Computed values

## CuNi$_2$ [P$\bar{3}$m1, trigonal]
PBEsol results
lattice constant a: 2.465 Å
lattice constant c: 6.073 Å
density: 9.400 g/cm³
mean distance to the nearest neighbour: 2.447 Å
shortest distance from Ni to its first shell of neighbours: 2.437 Å
longest distance from Ni to its first shell of neighbours: 2.493 Å

## TiSn$_2$S$_4$Se$_2$ [P3m1, trigonal]
PET-MAD-S 1.6+D3(BJ) (machine-learned potential) results
volume: 23 Å³/atom

## Cu2ZrS3 [Cc]
r²SCAN results
remark: doubtful: it includes the strain energy of another functional's geometry
energy of formation: -1.0 eV/atom

## CoFe$_{14}$Mn [Cmmm, orthorhombic], +1% uniaxial deformation along [100]
PET-OMat-S (machine-learned potential) results
volume: 11 Å³/atom

## Ta4MgC2As [P-6m2]
HSE06 results
remark: without LO-TO splitting
top optical phonon: 665 cm-1

## Hg$_3$BeS$_4$ [P$\bar{4}$3m, cubic]
M06-SX results
calculated band gap: 1.5 eV

## Pt$_2$UGe$_2$ [P4/nmm, tetragonal]
LDA+SOC results
net moment: 0.3 μB/atom

## Cs4KCuO2Te [P4/mmm]
r²SCAN results
calculated band gap: 1.0 eV

## TiMoS4 [P-6m2], +2% biaxial strain in the (0001) plane, other dimensions held
LDA results
density of states within about 0.2 eV of the Fermi level: 0.351 states/eV per atom

## CN [P6$_3$mc, hexagonal]
HSE06 results
density of states within about 0.2 eV of the Fermi level: 0.334 states/eV per atom
mean Fermi velocity: 6.713 10⁵ m/s

## B$_4$Al$_3$Sb$_4$As$_3$ [Imm2, orthorhombic]
HSE06 results
calculated band gap: 0.0 eV

## Co$_6$TaHf$_2$Sc$_3$ [Cmmm, orthorhombic], lattice parameters set to Sc$_3$Hf$_2$TaIr$_6$ values
HSE06 results
density of states within about 0.4 eV of the Fermi level: 0.366 states/eV per atom
spin polarisation near the Fermi level: 31.26 %
largest spin moment on one atom: 1.679 μB